Simulation summary

r²SCAN+rVV10 gives Ge substituting for Al in Heusler NbCo2Al (space group Fm-3m) (1 in 8) a density of electronic states g(E) within roughly 0.4 eV on either side of the Fermi level of 0.198 states/eV per atom, a near-E<sub>F</sub> spin polarization of 94.26 %, a total magnetization of the cell of 17 μ_B and a maximum atom-resolved spin moment of 1.236 μ_B.
optB88-vdW gives neutral V<sub>Pt</sub> (next to 4 Ge) in NbPtGe (space group P2<sub>1</sub>/m, #11) (periodic cell with 36 atoms) a density of electronic states g(E) within roughly 0.4 eV on either side of the Fermi level of 0.594 states/eV per atom.
r2SCAN meta-GGA gives neutral Va<sub>W</sub> (site 2 of 2) in W<sub>2</sub>MoVSe<sub>8</sub> (space group Pmm2, #25) (periodic cell with 24 atoms) (remark: doubtful: a missing or small moment may come from starting with too little spin, or none) a density of electronic states g(E) within roughly 0.4 eV on either side of the Fermi level of 0.607 states/eV per atom.
HSE06 hybrid DFT predicts that N substituting for S in Sr2Fe3O3S2 (space group Pbam) (1 in 8) has a density of electronic states g(E) within roughly 0.4 eV on either side of the Fermi level of 0.000 states/eV per atom, a total magnetization of the cell of 49 μ_B and a maximum atom-resolved spin moment of 3.701 μ_B.
r2SCAN meta-GGA predicts that Sc<sub>3</sub>Zr (space group P-6m2, #187) has a density of electronic states g(E) within roughly 0.4 eV on either side of the Fermi level of 1.523 states/eV per atom.
DFT (PBEsol) predicts that In substituting for Zn in MgTiZn2 (space group P4/mmm) (1 in 16) has a density of electronic states g(E) within roughly 0.4 eV on either side of the Fermi level of 0.578 states/eV per atom.
r2SCAN meta-GGA predicts that La<sub>4</sub>Ni<sub>3</sub>Bi<sub>8</sub> (space group P-4m2, #115) has a density of electronic states g(E) within roughly 0.4 eV on either side of the Fermi level of 0.635 states/eV per atom.
HSE06+D3(BJ) gives Sb<sub>Se</sub> (next to 2 Ta and 1 Zr) in Zr<sub>2</sub>TaSe<sub>6</sub> (space group P-1, #2) (on 1 of 24 sublattice sites) a density of electronic states g(E) within roughly 0.4 eV on either side of the Fermi level of 0.240 states/eV per atom.
r2SCAN meta-GGA gives neutral Va<sub>Mo</sub> in V<sub>3</sub>Mo<sub>3</sub>Sn<sub>2</sub> (space group R32, #155) (periodic cell with 32 atoms) a density of electronic states g(E) within roughly 0.4 eV on either side of the Fermi level of 0.694 states/eV per atom.
r2SCAN meta-GGA predicts that Ga<sub>In</sub> in CaAu<sub>2</sub>In (space group P6<sub>3</sub>/mmc, #194) (on 1 of 8 sublattice sites) has a density of electronic states g(E) within roughly 0.4 eV on either side of the Fermi level of 0.369 states/eV per atom.
HSE12s predicts that Nb<sub>6</sub>MoSn (space group Pm-3, #200) has a density of electronic states g(E) within roughly 0.4 eV on either side of the Fermi level of 0.579 states/eV per atom.
r2SCAN meta-GGA predicts that Pt substituting for Ni in ScNi6Si6 (space group P6/mmm) (5.56% Pt) (remark: doubtful: the cells may differ in a second way, such as a distortion that only some of them made, so their differences needn't come from the stated change) has a density of electronic states g(E) within roughly 0.4 eV on either side of the Fermi level of 0.492 states/eV per atom.
DFT-LDA predicts that Br<sub>Se</sub> (site 1 of 3) in La<sub>8</sub>As<sub>3</sub>Se<sub>5</sub> (space group R-3m, #166) (on 1 of 10 sublattice sites) has a density of electronic states g(E) within roughly 0.4 eV on either side of the Fermi level of 0.445 states/eV per atom.
DFT-LDA gives As<sub>3</sub>Se<sub>2</sub> (space group R-3m, #166) a density of electronic states g(E) within roughly 0.4 eV on either side of the Fermi level of 0.420 states/eV per atom.
optB86b-vdW gives an Ag-for-Ru substitution (Ag_{Ru}) in hexagonal TaMoRu3Pt3 (space group P-6m2) (1 in 9) a density of electronic states g(E) within roughly 0.4 eV on either side of the Fermi level of 0.646 states/eV per atom.
WC gives CsCuF<sub>3</sub> (space group I4/mcm, #140) a density of electronic states g(E) within roughly 0.4 eV on either side of the Fermi level of 0.217 states/eV per atom.
r2SCAN meta-GGA gives neutral V<sub>Ga</sub> in BaZnGa (space group P6<sub>3</sub>/mmc, #194) (periodic cell with 24 atoms) a density of electronic states g(E) within roughly 0.4 eV on either side of the Fermi level of 0.735 states/eV per atom.
r2SCAN meta-GGA gives In<sub>Sb</sub> in Ca<sub>2</sub>Pd<sub>6</sub>Sb<sub>3</sub> (space group P31m, #157) (on 1 of 9 sublattice sites) a density of electronic states g(E) within roughly 0.4 eV on either side of the Fermi level of 0.391 states/eV per atom.
DFT (PBEsol) predicts that neutral N<sub>i</sub> in B1 scandium mononitride (periodic cell with 32 atoms) (remark: doubtful: a missing or small moment may come from starting with too little spin, or none) has a density of electronic states g(E) within roughly 0.4 eV on either side of the Fermi level of 0.158 states/eV per atom.
r2SCAN meta-GGA predicts that S<sub>As</sub> in NiAs-type aluminum arsenide (8.33% S-doped) has a density of electronic states g(E) within roughly 0.4 eV on either side of the Fermi level of 0.103 states/eV per atom.
DFT (PBEsol) gives neutral V<sub>O</sub> (next to 1 Ga, 1 Mn and 1 Sb) in MnGa<sub>2</sub>SbO<sub>8</sub> (space group Cmmm, #65) (periodic cell with 24 atoms) a density of electronic states g(E) within roughly 0.4 eV on either side of the Fermi level of 0.071 states/eV per atom, a near-E<sub>F</sub> spin polarization of 55.23 %, a total magnetization of the cell of 6 μ_B and a maximum atom-resolved spin moment of 2.470 μ_B.
rev-vdW-DF2 gives Hf<sub>2</sub>TiVTe<sub>8</sub> (space group C2/m, #12) a density of electronic states g(E) within roughly 0.4 eV on either side of the Fermi level of 0.493 states/eV per atom, a near-E<sub>F</sub> spin polarization of 33.38 % and a maximum atom-resolved spin moment of 1.416 μ_B.
rev-vdW-DF2 gives Ge<sub>Si</sub> in YRe<sub>4</sub>Si<sub>2</sub> (space group P4<sub>2</sub>/mnm, #136) (on 1 of 8 sublattice sites) a density of electronic states g(E) within roughly 0.4 eV on either side of the Fermi level of 0.479 states/eV per atom.
N12 predicts that a neutral Au interstitial in AuAg12In2Sn (space group P4mm) (32-atom cell) has a density of electronic states g(E) within roughly 0.4 eV on either side of the Fermi level of 0.279 states/eV per atom.